Calculated properties

Calculations on Fe2OCl2 (Fddd, no. 70) with PBE+U yield a computed E_g (direct) of 2.63 eV.
Calculations on Ni3IrO6 (R3, no. 146) with r2SCAN+U yield a computed E_g (direct) of 0.39 eV.
With HSE06, we obtain for CsAg2PS4 (I222) a computed E_g (direct) of 2.55 eV.
With HSE06, we obtain for Mg2ScCr3O8 (C2, no. 5) a computed E_g (direct) of 4.87 eV.
With HSE06, we obtain for KB2PO6 (P1, no. 1) a computed E_g (direct) of 8.56 eV.
With HSE06, we obtain for double perovskite Cs2BiCuCl6 (Fm-3m) a computed E_g (direct) of 3.19 eV.
With HSE06, we obtain for LiBH4 (P63mc, no. 186) a computed E_g (direct) of 8.21 eV.
Calculations on TlFe3(SO4)2(OH)6 (R-3m) with r2SCAN yield a computed E_g (direct) of 1.34 eV.
Calculations on Ca2LaPTe2 (P-3m1, no. 164) with HSE06 yield a computed E_g (direct) of 2.24 eV.
Calculations on half-Heusler HfPtPb (F-43m, no. 216) with HSE06 yield a computed E_g (direct) of 1.54 eV.
With HSE06, we obtain for NaTl2O2Cl3 (Pmmn, no. 59) a computed E_g (direct) of 0.76 eV.
With r2SCAN+U+rVV10, we obtain for Cs3Mo2Cl9 (P63/mmc, no. 194) a computed E_g (direct) of 3.63 eV.